First-principles data

r²SCAN+D3(BJ)-ATM predicts that a neutral missing In atom (site 2 of 4) in AlIn4N5 [Cm, monoclinic] (30-atom cell, from the pure elements) has a formation energy of 6.50 eV.

r²SCAN+SOC predicts that a neutral missing W atom (next to 3 Mo and 5 W) in MoTaW4 [P2_1/m, monoclinic] (24-atom cell, from the pure elements) (remark: doubtful: it includes the strain energy of another functional's geometry) has a formation energy of 4.67 eV.

HSE06 predicts that a neutral missing H atom in AsHLi2Sr [Cmcm, orthorhombic] (40-atom cell, from the pure elements) (remark: doubtful: it includes the strain energy of another functional's geometry) has a formation energy of 1.13 eV.

LDA predicts that a neutral missing Al atom in AlBBaF2O3 [P6_3/m, hexagonal] (48-atom cell, from the pure elements) (remark: doubtful: it includes the strain energy of another functional's geometry) has a formation energy of 13.57 eV.

PBEsol gives a neutral missing W atom in Mn2W [Fd-3m, cubic] (24-atom cell, W-rich) a formation energy of 4.05 eV.

vdW-DF2 predicts that a neutral Au interstitial in LaYAuZn [P4mm] (32-atom cell, from the pure elements) (remark: doubtful: it includes the strain energy of another functional's geometry) has a formation energy of 1.63 eV.

HSE06 predicts that a neutral Cr vacancy in Rb2CrF5 [P4/mmm] (32-atom cell, from the pure elements) (remark: doubtful: it includes the strain energy of another functional's geometry) has a formation energy of 12.81 eV.

HSE06 gives a neutral Zn-on-Pt antisite in ScPt2Zn3 [P6/mmm] (36-atom cell, from the pure elements) (remark: doubtful: it includes the strain energy of another functional's geometry) a formation energy of 1.08 eV.

LDA gives a neutral missing In atom (site 1 of 4) in AlAs3In4P2 [Cm, monoclinic] (30-atom cell, from the pure elements) (remark: doubtful: it includes the strain energy of another functional's geometry) a formation energy of 4.31 eV.

HSE06 gives a neutral Cs self-interstitial in Br4CsCu2Li [I222, orthorhombic] (32-atom cell, from the pure elements) (remark: doubtful: it includes the strain energy of another functional's geometry) a formation energy of 0.70 eV.

MACE-MPA-0 (machine-learned potential) predicts that a neutral missing O atom (5-fold site) in Na4O5Tc [I4, tetragonal] (30-atom cell, from the pure elements) has a formation energy of 3.70 eV.

r²SCAN+D3(BJ)-ATM predicts that a neutral Al antisite on the Mg site in Al9MgSc2 [P4/mmm, tetragonal] (48-atom cell, from the pure elements) has a formation energy of 0.35 eV.

PET-OMat-S (machine-learned potential) gives a neutral Sc antisite on the In site (site 3 of 4) in In7N8Sc [C2/m, monoclinic] (32-atom cell, from the pure elements) a formation energy of -4.10 eV.

PBEsol predicts that a neutral missing H atom in HInO2 [P2_13, cubic] (64-atom cell, from the pure elements) has a formation energy of 2.76 eV.

r2SCAN predicts that a neutral Te-on-Cd antisite in CdHg3Se3Te [R3m] (32-atom cell, from the pure elements) has a formation energy of 2.66 eV.

r²SCAN+SOC predicts that a neutral Cd antisite on the Te site (next to 4 Cd and 2 Mg) in CdMgTe2 [C2/m, monoclinic] (48-atom cell, from the pure elements) (remark: doubtful: it includes the strain energy of another functional's geometry) has a formation energy of 1.45 eV.